Within MACE-MPA-0 (machine-learned potential), a 2D sheet of Sn2Ti2TeS3Se4 is found to have an alloy formation energy referenced to the corresponding TiSnS2Se2 and TiSnTe2Se2 sheets of 1.691 meV atom⁻¹.
A 2D sheet of Sn2Ti2Te3SSe4 was studied in DFT (PBEsol) (remark: doubtful: it includes the strain energy of another functional's geometry), where its alloy formation energy referenced to the corresponding TiSnS2Se2 and TiSnTe2Se2 sheets equals -0.657 meV atom⁻¹.